Task: estimate the PBEsol result for nickeline (NiAs) in P63/mmc (-1% biaxial strain in the (0001) plane).
Answer: softest optical mode frequency at q = 0 (negative if unstable) 130.8 cm-1

Q: What does revPBE+SOC give for intermetallic BaAl4 in I4/mmm (-0.75% axial strain in the [001] direction)?
A: The calculated energy gap is 0.00 eV.

Q: What does PBE give for a nanosheet of hafnium tin sulfide (HfSnS4)?
A: The EA is 6.25 eV.

Q: What does PET-OMAD-S (machine-learned potential) give for a sheet of Zr2Te3Se?
A: The formation energy is -0.98 eV per atom.